Simulation summary

triclinic Cd₆Se₅Te (P1, no. 1) by WC -> theoretical band gap 0.00 eV
cubic Br₂Ni (Pa-3, no. 205) by PET-OMat-S (machine-learned potential) (remark: not the ground state) -> shear modulus (Hill average) 23.22 GPa, Young's modulus (Hill average) 60.70 GPa, elastic constant C11 83.65 GPa, elastic constant C12 36.78 GPa, elastic constant C44 23.09 GPa, Poisson's ratio (Hill average) 0.307
orthorhombic Hg₂RbScTe₄ (I222, no. 23), +0.75% shear, axes [010] and [100] by HSE06 -> mean distance to the nearest neighbour 2.837 Å, shortest distance from Hg to its first shell of neighbours 2.656 Å, longest distance from Hg to its first shell of neighbours 2.659 Å
rhombohedral BaIrLa₂ (R-3m, no. 166), -1% equibiaxial strain in (0001) by vdW-DF-cx -> volume 36.3 Å³/atom
SrMg2Zn6 (Immm) by MACE-MPA-0 (machine-learned potential) (remark: without LO-TO splitting) -> highest zone-center phonon 235 cm-1
rhombohedral ordered Sn₁.₅Ge₃.₅Pb₃ (R3m, no. 160) by MACE-MPA-0 (machine-learned potential) -> volume 32.5 Å³/atom
tetragonal BeCa₃N₂O (P4/mmm, no. 123) by PBEsol -> bulk modulus 98 GPa
monoclinic Al₃CoTi₄ (Cm, no. 8), -0.5% equibiaxial strain in (001) by r2SCAN -> density of states within about 0.2 eV of the Fermi level 0.886 states/eV per atom, energy relative to the unstrained cell 0.430 meV/atom, mean in-plane stress, positive in tension -0.820 GPa
monoclinic Cl₂Cs₂F₄Hf (C2/m, no. 12) by DD-RSH-CAM -> theoretical band gap 9.89 eV
Fe2AgGa3 (P4/mmm), spins ferromagnetic by PBEsol -> formation energy -0.08 eV/atom
MnF3 (Pm-3m), spins alternating (110) planes by vdW-DF-cx -> magnetic moment 0.00 μB/atom
rhombohedral GaO₃Sc (R3m, no. 160) by SCAN -> formation energy -2.71 eV/atom
monoclinic Ag₄Ca₃In₂ (C2/m, no. 12) by r2SCAN -> formation energy -0.36 eV/atom
tetragonal P (P4₂/mnm, no. 136) by r²SCAN+D3(BJ) -> reflectance at 589 nm 65.06 %, refractive index at 589 nm 4.274, extinction coefficient at 589 nm 4.594, extinction coefficient at 193 nm 2.331 [experiment: P (I-43m): refractive index = 2.1442 (at 589 nm, isotropic form)]
tetragonal CoNi₂Pd (P4/mmm, no. 123), -1% equibiaxial strain in (001) by EAM (force field) -> energy relative to the unstrained cell 1.093 meV/atom, mean in-plane stress, positive in tension -1.496 GPa
tetragonal Al₄Fe (I4/m, no. 87) by PET-OMat-S (machine-learned potential) -> elastic constant C44 42.48 GPa, Poisson's ratio (Hill average) 0.326, longitudinal speed of sound in a polycrystal 6.813 km/s, transverse speed of sound in a polycrystal 3.462 km/s, elastic Debye temperature 477.5 K